Calculated properties

F-43m ZnS(100)/P63mc ZnO(11-20) stack by r²SCAN+rVV10 => ideal work of separation (W_sep) 1.41 J/m2, shortest film–substrate distance 1.92 Å, interface dipole potential step ΔV -0.416 eV
F-43m CdS(110) on F-43m CdTe(110) by r²SCAN+rVV10 with HSE06 band edges => ΔEv (CdS relative to CdTe) -0.715 eV, ΔEc (CdS relative to CdTe) 0.103 eV; vs experiment: the interface of CdTe with CdS: valence band offset 0.94 eV (in size), conduction band offset 0.03 eV (CdTe's edge is the higher, approximate, actual solar-cell interface)
Fm-3m RbCl(100) on P63/mmc MoTe2(0001) by r²SCAN+rVV10 => ideal work of separation (W_sep) 0.212 J/m2, shortest film–substrate distance 3.74 Å, interface dipole potential step ΔV -0.294 eV
Fm-3m BaF2(111) on Pnma YCuS2(101), fit 3 by r²SCAN+rVV10 with HSE06 band edges => ΔEv (BaF2 relative to YCuS2) -4.12 eV, ΔEc (BaF2 relative to YCuS2) 2.07 eV
YBiHf2O8 (P1) by r2SCAN => electronic dielectric permittivity εel (r2SCAN meta-GGA) 5.04
monolayer arsenene on Ti(11-20) by r²SCAN+rVV10 with HSE06 band edges (remark: the sheet didn't stay whole; this method failed a lab check: a barrier's change between two contacts, against spectra) => Schottky barrier Φn 1.35 eV, Schottky barrier Φp 0.755 eV
P42/nmc ZrO2(001)/Fm-3m LiCl(100) stack by r²SCAN+rVV10 => ideal work of separation (W_sep) 1.10 J/m2, shortest film–substrate distance 1.89 Å, interface dipole potential step ΔV 0.755 eV
R-3m MgCN2(01-12)/P-3m1 SnS2(0001) stack by r²SCAN+rVV10 => ideal work of separation (W_sep) 0.313 J/m2, shortest film–substrate distance 3.09 Å, interface dipole potential step ΔV 0.128 eV